Simulation summary

DFT-r2SCAN run on TaRu on a 3C-SiC(110) substrate finished: areal energy density of the interface = 0.46 J/m^2
r²SCAN+rVV10 run on Ru(0001) on LiF(001) (rock salt structure) (remark: this method failed a lab check: a work of adhesion's change between two substrates) finished: ideal work of separation = 0.41 J/m^2, effective work of adhesion min(W_sep, 2γ_metal) = 0.41 J/m^2, Young's contact angle = 151 deg
r²SCAN+rVV10 with HSE06 band edges run on P-6m2 TaN(10-11) on R-3m SnSb2Te4(0001) (remark: this method failed a lab check: a barrier's change between two metals on one substrate) finished: electron injection barrier = -0.26 eV, hole injection barrier = 0.48 eV
DFT-HSE06 run on H as an interstitial at the interface of TiN(001) on InP(001), 1.43×10¹⁴ per cm² (remark: the contact is strongly strained; an idealized interface; the same calculation in r2SCAN failed its lab check on Si and Ge) finished: bulk-to-interface segregation energy ΔE_seg (TiN bulk reference) = -2.72 eV
r²SCAN+rVV10 run on Rh(001) on a CdF₂(111) substrate (remark: this method failed a lab check: a work of adhesion's change between two substrates) finished: ideal work of separation = 0.93 J/m^2, effective work of adhesion min(W_sep, 2γ_metal) = 0.93 J/m^2, Young's contact angle = 134 deg
HSE06+SOC run on Al0.5Ga0.5P/Al0.8125Ga0.1875P on GaP(001) finished: conduction-band offset (Al₀.₈₁₂₅Ga₀.₁₈₇₅P minus Al₀.₅Ga₀.₅P) = -0.186 eV, valence-band offset (Al₀.₅Ga₀.₅P minus Al₀.₈₁₂₅Ga₀.₁₈₇₅P) = 0.181 eV, theoretical band gap of Al₀.₅Ga₀.₅P = 2.213 eV, theoretical band gap of Al₀.₈₁₂₅Ga₀.₁₈₇₅P = 2.208 eV
r²SCAN+rVV10 run on RuAl(100) (Pm3̄m) with a TiAlN₂(001) (P4/mmm) [rock salt (100)] overlayer finished: ideal work of separation = 6.36 J/m^2, shortest interatomic distance across the interface = 2.10 Å, contact potential difference = -2.57 eV
r²SCAN+rVV10 run on Ge₂As₂Te₅(0001) (P3̄m1) with a RuAl(111) (Pm3̄m) overlayer finished: shortest interatomic distance across the interface = 2.58 Å, dipole potential step across the interface = -0.08 eV
r²SCAN+rVV10 run on GdGaO₃(110) (Pnma) with a WS₂(0001) (P6₃/mmc) overlayer finished: ideal work of separation = 0.44 J/m^2, shortest interatomic distance across the interface = 2.86 Å, dipole potential step across the interface = -0.20 eV
r²SCAN+rVV10 run on ZnWO₄(010) (P2/c) with a GeSe(100) (Pnma) overlayer finished: ideal work of separation = 0.36 J/m^2, shortest interatomic distance across the interface = 2.90 Å, dipole potential step across the interface = -0.11 eV
r²SCAN+rVV10 with HSE06 band edges run on Sc₂S₃(001) (Fddd)/SiC(110) (F4̄3m) interface finished: valence-band offset (Sc₂S₃ minus SiC) = -0.34 eV, conduction-band offset (Sc₂S₃ minus SiC) = -0.64 eV
r²SCAN+rVV10 run on Im-3m Li(100) on Fm-3m CdO(100) (remark: this method failed a lab check: work of separation) finished: ideal work of separation = 1.95 J/m^2
r²SCAN+rVV10 run on P-6m2 TaN(10-10) on R-3 Zn2SiO4(11-20) (remark: this method failed a lab check: work of separation) finished: ideal work of separation = 1.11 J/m^2
r²SCAN with HSE06 band edges run on TiAl on a BeTe(110) substrate (remark: this method failed a lab check: a barrier's change between two contacts on one III–V crystal; this method failed a lab check: a barrier's change between two nitrides or other such compounds on Si or Ge) finished: electron injection barrier = 0.97 eV, hole injection barrier = 1.44 eV
DFT-r2SCAN run on MgEr on a β-Ga₂O₃(100) substrate finished: areal energy density of the interface = -4.91 J/m^2
r²SCAN+rVV10 run on CuPd(110) on ZrN(001) (rock salt structure) finished: ideal work of separation = 2.94 J/m^2, effective work of adhesion min(W_sep, 2γ_metal) = 2.94 J/m^2, Young's contact angle = 59 deg, interfacial distance = 2.37 Å